DFT results

Formula & Symmetry & Theory & Remark & Tl2CS3–Tl2CSe3 mixing energy (C2/c endmembers as reference) [meV atom⁻¹] \\
\hline
Tl4C2SeS5 & C2 & mBEEF & doubtful: it includes the strain energy of another functional's geometry & -2.906 \\